Computed values

When Ni substituting for Se in free-standing monolayer 1T-PtSe₂ is calculated with HSE06 (remark: r2SCAN+rVV10 and HSE06 give different structures; such sites, shapes and spins missed their lab check), the distance from the Ni atom to its nearest neighbour, Pt (charge +1) is 2.50 Å and the Bader charge of the Ni atom (charge +1) is 0.44 e.